Computed values

Be3HgTe4(102) (C2, #5) by r²SCAN -> specific surface energy 0.32 J/m2
ZrMgSe2 (P6_3/mmc, #194) by HSE -> calculated band gap E_g 0.67 eV
PbNd3MgSb3O14 (R-3m), temperature: 300 by Boltzmann equation in PET-OMat, on a structure that the potential relaxed and DFT didn't -> κ_C/(κ_P + κ_C) at 300 K (phonon BTE, ML potential) 24.00 %, relative contribution of four-phonon processes to the scattering of heat-carrying modes at 300 K, from the Boltzmann transport equation with a machine-learned potential 15.0 %, thermal-conductivity-weighted median phonon mean free path at 300 K from the BTE with a machine-learning interatomic potential 7.1 nm, phonon thermal conductivity along a at 300 K from the BTE with MLIP force constants 2.06 W/m-K, κ_ph,b (300 K, MLIP + BTE) 2.06 W/m-K, lattice thermal conductivity κ_L in the c direction at 300 K from the phonon BTE with a machine learning interatomic potential 1.92 W/m-K
Zn4Se3S (P-43m, #215) by r²SCANh, of the electrons alone, at long wavelengths -> linear birefringence 0.000, refractive index 2.411
Sc3Cu2AgS6 (P31m, #157) by r²SCAN -> modulus of rigidity (G) 29 GPa, modulus of elasticity in tension 78 GPa
Si16BC14N (Pmm2, #25) by r²SCAN -> atomic volume 10.4 A^3/atom
IrRhAg2S4 (P-3m1, #164) by HSE -> ΔH_f -0.52 eV/atom
Ba3Ni2O6 (R-3c), temperature: 300 by Boltzmann equation in PET-OMat, on a structure that the potential relaxed and DFT didn't (remark: without scattering by spins) -> κ_ph,b (300 K, MLIP + BTE) 2.26 W/m-K, lattice thermal conductivity κ_L in the c direction at 300 K from the phonon BTE with a machine learning interatomic potential 2.22 W/m-K
SnGaDy(001) (Cmcm, #63) by r²SCAN -> specific surface energy 0.80 J/m2
PdF2-type NiF2 (Pa-3) by r²SCAN+U -> ΔH_f -2.27 eV/atom [experimental value: NiF2 (rutile, P42/mnm): formation enthalpy -652 kJ/mol]
BiPd (P6_3/mmc, #194) by r²SCAN+rVV10 -> mass per unit volume 11.75 g cm⁻³, E_compound − E_competing phases -44 meV per atom, cohesive energy (E_coh) 3.80 eV/atom, N(E_F) 0.42 per eV per atom [experimental value: density 11.88 g/cm³ (sobolevskite, X-ray density)]
NiMg3O4 (P4/mmm, #123) by r²SCAN+U -> mass per unit volume 4.38 g cm⁻³, E_compound − E_competing phases 6 meV per atom